Simulation summary

Compound  Case  Functional  Remark  Result
amorphous Ta$_{2}$O$_{5}$ surface with an OH density of 4.7 nm⁻² and chemisorbed O-MoH(C$_{5}$H$_{5}$)$_{2}$* formed when MoCp2H2 reacts at O-H* and releases H$_{2}$  H2 adsorbed, simulation cell cross-section 1.27 nm²  transition-state theory on ωB97M-V//r2SCAN+rVV10  not checked against measurements; one patch of a glass that a learned potential made; the precursor's own reaction is doubtful; the slab has a lower form  decadic logarithm of the molecular desorption rate constant in s⁻¹ at 150 °C 12.7; decadic logarithm of the molecular desorption rate constant in s⁻¹ at 250 °C 12.8; decadic logarithm of the molecular desorption rate constant in s⁻¹ at 350 °C 12.8; decadic logarithm of the molecular desorption rate constant in s⁻¹ at 450 °C 12.8
bare Cu(111) slab  tetrakis(dimethylamido)hafnium adsorbed on a full inhibitor layer of isopropanol (bound by iPrOH → C3H7O* + ½ H2; 3.4 per nm²), simulation cell cross-section 1.48 nm²  transition-state theory on r2SCAN+rVV10  not checked against measurements; with estimated vibrations  decadic logarithm of the molecular desorption rate constant in s⁻¹ at 150 °C 12.7
bare Mo(110) slab  (tert-butylimido)tris(dimethylamido)tantalum adsorbed on a full inhibitor layer of butanethiol (bound by BuSH → C4H9S* + ½ H2; 5.9 per nm²), less one molecule per cell,, simulation cell cross-section 1.54 nm²  transition-state theory on optB88-vdW//r2SCAN+rVV10  not checked against measurements; its electronic state is in doubt; with estimated vibrations  decadic logarithm of the molecular desorption rate constant in s⁻¹ at 150 °C 9.5; decadic logarithm of the molecular desorption rate constant in s⁻¹ at 250 °C 11.5; decadic logarithm of the molecular desorption rate constant in s⁻¹ at 350 °C 12.8
chlorinated ($\bar{1}$11) surface of monoclinic HfO$_{2}$ with terminal and bridging Cl coverages of 2.3 and 6.9 nm⁻², respectively  tetrakis(dimethylamido)hafnium adsorbed, simulation cell cross-section 1.31 nm²  transition-state theory on optB88-vdW//r2SCAN+rVV10  not checked against measurements; includes the strain of a crowded layer  decadic logarithm of the molecular desorption rate constant in s⁻¹ at 150 °C 9.4; decadic logarithm of the molecular desorption rate constant in s⁻¹ at 250 °C 11.4; decadic logarithm of the molecular desorption rate constant in s⁻¹ at 350 °C 12.6
H-covered Si$_{0.5}$Ge$_{0.5}$(100)-(2×1) in which both atoms of every dimer carry one H each  Si3H8 adsorbed, simulation cell cross-section 1.22 nm²  transition-state theory on r2SCAN+rVV10  not checked against measurements; one random arrangement of the alloy  decadic logarithm of the molecular desorption rate constant in s⁻¹ at 150 °C 12.8
clean NiSi(010) facet (space group No. 62 in the Pnma setting, shortest lattice vector b)  MoO2Cl2 adsorbed on a full inhibitor layer of butanethiol (bound by BuSH → C4H9S* + H*; 4.4 per nm²), less one molecule per cell,, simulation cell cross-section 1.13 nm²  transition-state theory on rev-vdW-DF2//r2SCAN+rVV10  not checked against measurements; it binds more strongly between the inhibitors; the reference layer relaxed to a lower form; the slab has a lower form; with estimated vibrations  decadic logarithm of the molecular desorption rate constant in s⁻¹ at 250 °C 12.2
bare W(110)  tetraisopropoxohafnium adsorbed on a full inhibitor layer of butanethiol (bound by BuSH → C4H9S* + ½ H2; 6.1 per nm²), less one molecule per cell,, 1.48 nm² cell  transition-state theory on optB88-vdW//r2SCAN+rVV10  not checked against measurements; the reference layer relaxed to a lower form; with estimated vibrations  decadic logarithm of the molecular desorption rate constant in s⁻¹ at 150 °C 8.7; decadic logarithm of the molecular desorption rate constant in s⁻¹ at 250 °C 10.9; decadic logarithm of the molecular desorption rate constant in s⁻¹ at 350 °C 12.3
methylated amorphous SiO$_{2}$ with 2.8 Si-CH$_{3}$/nm² and 1.4 OH/nm² (model of SiOCH)  H2 adsorbed on a full inhibitor layer of (dimethylamino)dimethyl(octyl)silane (bound by SiMe2(nOct)(NMe2) + H* → SiC10H23* + C2H7N; 0.7 per nm²), simulation cell cross-section 1.45 nm²  transition-state theory on rev-vdW-DF2//r2SCAN+rVV10  r2SCAN+rVV10 missed its lab check on layers' densities and losses; one patch of a glass that a learned potential made; the slab may have a lower form  decadic logarithm of the molecular desorption rate constant in s⁻¹ at 250 °C 13.0; decadic logarithm of the molecular desorption rate constant in s⁻¹ at 350 °C 13.0; decadic logarithm of the molecular desorption rate constant in s⁻¹ at 450 °C 12.9
TiN(100) (clean surface)  tricarbonyl(trimethylenemethane)ruthenium adsorbed on a full inhibitor layer of acetone (bound by acetone → C3H5O* + ½ H2; 3.4 per nm²), less one molecule per cell,, simulation cell cross-section 1.78 nm²  transition-state theory on rev-vdW-DF2//r2SCAN+rVV10  not checked against measurements; with estimated vibrations  decadic logarithm of the molecular desorption rate constant in s⁻¹ at 150 °C 11.6
NiAl(110) (clean surface)  bis(ethylcyclopentadienyl)ruthenium adsorbed on a full inhibitor layer of butanethiol (bound by BuSH → C4H9S* + ½ H2; 6.5 per nm²), simulation cell cross-section 0.92 nm²  transition-state theory on r2SCAN+rVV10  not checked against measurements; crowded by its periodic images; with estimated vibrations  decadic logarithm of the molecular desorption rate constant in s⁻¹ at 150 °C 11.9
H–Si(110) (every top-layer Si singly H-terminated)  (cyclopentadienyl)tris(dimethylamido)hafnium adsorbed, simulation cell cross-section 1.25 nm²  transition-state theory on optB88-vdW//r2SCAN+rVV10  not checked against measurements  decadic logarithm of the molecular desorption rate constant in s⁻¹ at 150 °C 10.4; decadic logarithm of the molecular desorption rate constant in s⁻¹ at 250 °C 12.1
bare Rh(111) slab  bis(ethylcyclopentadienyl)ruthenium adsorbed on a full inhibitor layer of butanethiol (bound by BuSH → C4H9S* + ½ H2; 7.0 per nm²), simulation cell cross-section 0.99 nm²  transition-state theory on optB88-vdW//r2SCAN+rVV10  not checked against measurements; its electronic state is in doubt; r2SCAN+rVV10's magnetism here may be an artefact; with estimated vibrations  decadic logarithm of the molecular desorption rate constant in s⁻¹ at 150 °C 9.7; decadic logarithm of the molecular desorption rate constant in s⁻¹ at 250 °C 11.3; decadic logarithm of the molecular desorption rate constant in s⁻¹ at 350 °C 12.4
model native oxide of Mo: a-MoO$_{3}$, 4.1 OH nm⁻²  MoO2Cl2 adsorbed on a full inhibitor layer of acetic acid (bound by AcOH + OH* → C2H3O2* + H2O; 4.1 per nm²), less one molecule per cell,, simulation cell cross-section 1.46 nm²  transition-state theory on ωB97M-V//r2SCAN+rVV10  not checked against measurements; a structure isn't fully relaxed; one patch of a glass that a learned potential made; the reference layer relaxed to a lower form; with estimated vibrations  decadic logarithm of the molecular desorption rate constant in s⁻¹ at 250 °C 12.2
a-Si$_{3}$N$_{4}$ with an areal density of 4.3 per nm² for NH$_{2}$ and 4.3 per nm² for NH  tricarbonyl(trimethylenemethane)ruthenium adsorbed on a full inhibitor layer of pinacolborane (bound by HBpin + H* → BC6H12O2* + H2; 1.7 per nm²), simulation cell cross-section 1.16 nm²  transition-state theory on r2SCAN+rVV10  not checked against measurements; one patch of a glass that a learned potential made; the slab has a lower form; with estimated vibrations  decadic logarithm of the molecular desorption rate constant in s⁻¹ at 150 °C 12.2
amorphous WO3 with 4.1 OH per nm² (a model of tungsten's native oxide)  MoO2Cl2 adsorbed on a full inhibitor layer of 3-hexyne (bound by hexyne + H* → C6H11*; 2.7 per nm²), 1.46 nm² cell  transition-state theory on r2SCAN+rVV10  not checked against measurements; one patch of a glass that a learned potential made; with estimated vibrations  decadic logarithm of the molecular desorption rate constant in s⁻¹ at 250 °C 12.9
bare Ru(0001)  tetrakis(dimethylamido)hafnium adsorbed on a full inhibitor layer of octylphosphonic acid (bound by OctPO3H2 → PC8H18O3* + ½ H2; 5.7 per nm²), less one molecule per cell,, 1.57 nm² cell  transition-state theory on r2SCAN+rVV10  not checked against measurements; the reference layer relaxed to a lower form; with estimated vibrations  decadic logarithm of the molecular desorption rate constant in s⁻¹ at 150 °C 11.6
bare Pt(111) slab  tetrakis(dimethylamido)hafnium adsorbed on a full inhibitor layer of pyridine (bound by pyridine → C5H4N* + ½ H2; 4.2 per nm²), less one molecule per cell,, simulation cell cross-section 1.67 nm²  transition-state theory on rev-vdW-DF2//r2SCAN+rVV10  not checked against measurements; with estimated vibrations  decadic logarithm of the molecular desorption rate constant in s⁻¹ at 150 °C 12.4